DFT results

| crystal | symmetry | theory | density [g/cm³] | mean distance to the nearest neighbour [Å] | lattice constant a [Å] | lattice constant c [Å] | mean distance from the Ga site to its 4 nearest neighbours [Å] |
|---|---|---|---|---|---|---|---|
| Ga4Te2SeS | R3m | HSE06+D3 | 4.954 | 2.488 | 3.884 | 49.66 | 2.514 |